Simulation summary

HSE06 gives Nb on W's site beside C on S's site in free-standing monolayer 2H-WS2 (remark: such sites, shapes and spins missed their lab check) a separation between the Nb atom and its closest neighbour, C, for q = 0 of 2.13 Å, an atomic charge of Nb by Bader partitioning, total charge 0 of 1.74 e, a separation between the C atom and its closest neighbour, W, for q = 0 of 1.98 Å, an atomic charge of C by Bader partitioning, total charge 0 of -1.03 e, an overall spin moment when the charge is -1 of 0.0 μ_B and a separation between the Nb atom and its closest neighbour, C, for q = -1 of 2.05 Å.

LAK on r2SCAN geometries gives an O atom (bonded to 1 In, 2 Ga and 1 Zn; 2.47 Å from the defect) at an O vacancy holding two H (charge +2; as one H on metal and a hydroxyl; the missing O was bonded to 1 In and 2 Ga; nearest metals Ga at 1.8 Å, In at 2.2 Å, Ga at 2.5 Å, Ga at 3.4 Å and Ga at 3.8 Å) in a-In–Ga–Zn–O with cation ratio In:Ga:Zn = 2:3:1 (remark: such values missed their lab check; a learned potential made the glass) a C_Q(¹⁷O) of 1.41 MHz.

r2SCAN+rVV10//rev-vdW-DF2 predicts that the reaction Al(N(CH3)2)2* + CuCl* → Al(N(CH3)2)2Cl* + Cu* on Al/Cu-terminated η2-CuAl(001) (axes b < c < a) (remark: this method puts whole depositions too far uphill) has a ΔEr (each adsorbed species calculated separately) of 0.28 eV.

PBE0-D3(BJ)//ωB97X-D3(BJ) gives gaseous MnCp(CO)(NH3) (name: ammine(carbonyl)(cyclopentadienyl)manganese) (remark: the singlet is spin-contaminated, so the true gap is probably about twice this; a ground state's spin is unsure) a triplet-to-singlet electronic energy change of 0.35 eV.

r2SCAN molecular dynamics predicts that the recoil ejection of H from the surface of (0001) surface of β-Si3N4 bearing 6.0 F and 6.0 NH per nm² (kick 25° from the outward normal at a random open azimuth to the H atom, which has 1 H-N bond to the surface and lies 0.45 Å below the highest atom, 1.50 nm² cell at 0 K, one trajectory after a recoil of 5.845 eV) has a kinetic energy of H along the surface normal at t = 2.02 fs of 2.55 eV, a kinetic energy of H along the surface normal at t = 5.49 fs of 0.35 eV, a kinetic energy of H along the surface normal at t = 42.12 fs of 0.23 eV, a kinetic energy of H along the surface normal at t = 49.06 fs of 0.36 eV, a kinetic energy of H along the surface normal at t = 54.45 fs of 0.37 eV and a kinetic energy of H along the surface normal at t = 60.73 fs of 0.36 eV.

RPBE on rescaled r2SCAN geometries predicts that an excess boron atom in a-Al60Ti40 (in one cell, at the highest saddle of the easiest endless path, with nearby atoms Al 2.01, Ti 2.05, Ti 2.17, Al 2.25, Ti 2.31 Å away, without zero-point energy) (remark: not checked against measurements; a learned potential made the glass) has an Ea,P per atom (α-rhombohedral B as reference) of 1.01 eV and a diffusion energy barrier of 1.77 eV.

r2SCAN+rVV10 gives the band of the antisymmetric Si-C stretch of CH3 bonded to Ru and Si (one mode per cell) at the reacting site before the step SiMe3* → SiMe2* + Me* (earlier: SiMe3(NMe2) dissociates at its bond to NMe2) on clean Ru(0001) (simulation cell of 1.0 nm²) (remark: such values missed their lab check in r2SCAN+rVV10) a harmonic frequency ω of 613 cm^-1 and a harmonic wavenumber ν̃ of the deuterated analogue (D instead of H) of 578 cm^-1.

r2SCAN with HSE06 band edges gives the Ag_{Y} defect in rhombohedral YOF (R-3m) (remark: a lower state may be missing; the carriers may be the host's own; a charge may not be stable; a further charge may be stable) a lowest thermodynamically stable charge state of -4 e.